Calculated properties

r2SCAN meta-GGA gives BaNbS₃(213̄0) surface (P6₃/mmc, hexagonal) a workfunction of 3.95 eV.

r2SCAN meta-GGA gives the (211) surface of ScAu (Pm-3m) a workfunction of 3.49 eV.

DFT (PBE) gives BaSi(001) surface (I4₁/amd, tetragonal) a workfunction of 1.65 eV.

DFT (PBE) gives the (110) surface of YNi (Pm-3m) (no spin) a workfunction of 3.15 eV.

r²SCAN+rVV10 predicts that Hf₂Ga(101) surface (I4/mcm, tetragonal) has a workfunction of 3.81 eV.

r2SCAN meta-GGA gives the (310) surface of Ta (Im-3m) a workfunction of 3.84 eV. Measurements on Ta (Im-3m) find a work function of 4.15 eV (one particular crystal face).

DFT (PBE) gives ThGa(010) surface (Pnma, orthorhombic) a workfunction of 3.51 eV.

DFT (PBE) gives the (001) surface of LaTiNb8 (P4/nmm) a workfunction of 2.78 eV.

DFT (PBE) gives face-centered cubic La(211) surface a workfunction of 3.00 eV. In the lab, La (P63/mmc) shows a work function of 3.3 eV (value at 0 K).

DFT (PBE) gives the (10-14) surface of YThN2 (R-3m) a workfunction of 1.79 eV.

DFT (PBE) gives the (211) surface of VTc (Pm-3m) a workfunction of 4.05 eV.

r2SCAN meta-GGA gives Ti₂Ge₃Se(010) surface (Cmcm, orthorhombic) a workfunction of 5.12 eV.

DFT (PBE) gives Y₂Fe(100) surface (I4/mcm, tetragonal) a workfunction of 2.55 eV.

r2SCAN meta-GGA gives RbCu₆Sb₂(0001) surface (R3̄m, rhombohedral) a workfunction of 1.42 eV.

DFT (PBE) gives PtBe(101) surface (P4/mmm, tetragonal) a workfunction of 5.37 eV.

r²SCAN+rVV10 predicts that PtPb(213̄0) surface (P6₃/mmc, hexagonal) has a workfunction of 4.37 eV.

r2SCAN meta-GGA gives YbCuSb(101̄2) surface (P6₃/mmc, hexagonal) a workfunction of 3.73 eV.

r2SCAN meta-GGA predicts that Zr₅CuSb₃(101̄0) surface (P6₃/mcm, hexagonal) has a workfunction of 4.11 eV.

r²SCAN+rVV10 predicts that Ru₂VGa(110) surface (Fm3̄m, cubic) has a workfunction of 4.75 eV.

r2SCAN meta-GGA gives the (010) surface of YTi2Si (Cmcm) a workfunction of 2.63 eV.

r2SCAN meta-GGA gives CaMgSi(101̄2) surface (P6₃/mmc, hexagonal) a workfunction of 2.96 eV.

r2SCAN meta-GGA gives the (201) surface of ScHf10N12 (C2/m) a workfunction of 2.99 eV.

r2SCAN meta-GGA gives Pa(100) surface (Fm3̄m, cubic) a workfunction of 3.43 eV.

DFT (PBE) predicts that YPt(110) surface (Pm3̄m, cubic) has a workfunction of 3.23 eV.

r2SCAN meta-GGA gives LiCu₂P(0001) surface (P3̄m1, trigonal) a workfunction of 1.60 eV.

r2SCAN meta-GGA predicts that ReAl₁₂(110) surface (Im3̄, cubic) has a workfunction of 4.13 eV.

r²SCAN+rVV10 predicts that BiNiSe(100) surface (P2₁3, cubic) has a workfunction of 4.44 eV.

r²SCAN+rVV10 predicts that the (0001) surface of RbTa2PS2 (P63/mmc) has a workfunction of 2.41 eV.

r²SCAN+rVV10 gives ThGe₂(101̄0) surface (P6/mmm, hexagonal) a workfunction of 4.27 eV.

r2SCAN meta-GGA predicts that Ba₂IrGa(112̄0) surface (P3̄m1, trigonal) has a workfunction of 2.41 eV.

r²SCAN+rVV10 predicts that Ti₂InN(101̄2) surface (P6₃/mmc, hexagonal) has a workfunction of 3.64 eV.

r2SCAN meta-GGA gives the (211) surface of L12 La3In (Pm-3m) a workfunction of 2.94 eV.